Simulation summary

[r2SCAN+rVV10] polar orthorhombic (Pca21) ZrO2 with Te on 6.25% of the cation sites, stress-free, one quasi-random Zr30Te2O64 cell (remark: not checked against measurements): cell length a = 5.295 angstrom, unit-cell parameter b = 5.076 angstrom, lattice parameter c = 5.093 angstrom
[DFT (r2SCAN)] amorphous In-Ga oxide (In:Ga = 3:1), O atom (bonded to 3 In; 1.88 Å from the defect) at interstitial H (charge +1; as a hydroxyl; nearest metals Ga at 2.4 Å, In at 2.5 Å, Ga at 2.5 Å, In at 2.6 Å and In at 3.3 Å) (remark: not checked against measurements; a learned potential made the glass; without the cell's charged background, about 0.2 eV higher per unit of positive charge; with the core hole its sign may differ): initial-state O 1s core-level shift (CLS) from the mean O binding energy in the defect-free film = -0.37 eV, O 1s binding energy shift in the initial-state approximation, relative to the same atom without the defect = 0.27 eV
[B2GP-PLYP-D3(BJ)//ωB97X-D3(BJ)] gas-phase dissociative electron attachment e⁻ + SiCl2(SMe) → SiCl2⁻ + SMe (remark: not checked against measurements): E_th (thermochemical, 0 K) = 0.79 eV
[DFT (r2SCAN)] substitutional Ag on Ni sites at the Σ3 (112)[1-10] STGB in CsCl-structured NiAl, boundary loaded with 1.24 solute atoms per nm² (remark: not checked against measurements): energy of segregation from the same kind of site in bulk NiAl to the most stable site (negative if bound) = -0.35 eV
[r2SCAN-D4//ωB97X-D3(BJ)] gaseous AlMeCl2, name: dichloro(methyl)aluminium (remark: this method's mean absolute error is over its lab check's limit): IE_v = 10.67 eV
[DFT-LDA] Ruddlesden-Popper form of Ba2TiO4, single-domain (001) film, -2% epitaxial strain, I4/mmm phase, parent Ruddlesden-Popper axes a ≤ b, T = 0 K, fixed strain (remark: the same calculation in r2SCAN+rVV10 missed its lab check): mean static dielectric constant ε_0 = 46.6, through-thickness static relative permittivity = 21.9, total (electronic + ionic) dielectric constant along a = 59.0, static dielectric constant along b = 59.0, static dielectric constant along c = 21.9
[ωB97M-V/SMD//B3LYP-D4] solution-phase reaction HF + Ge(OH)(GeH3)(SiH3)2 → GeH4 + GeF(OH)(SiH3)2 (solvent: water), solutes in molecular (undissociated) form, 1 M in pure water, implicit solvation only (remark: checked against only a few measurements; the continuum hydrates HF too weakly): reaction free energy at 25 °C = -40.1 kJ mol⁻¹, electronic energy of reaction = -31.0 kJ mol⁻¹
[hybrid DFT (HSE06)] beta-Ga2O3 (space group C2/m, No. 12), P at the Ga position (P_Ga), 4i Wyckoff site, 4 O neighbours, mean distance 1.85 Å: d_NN(P–O) at q = +2 = 1.54 angstrom, displacement of P from the lattice site in charge state +2 = 0.04 angstrom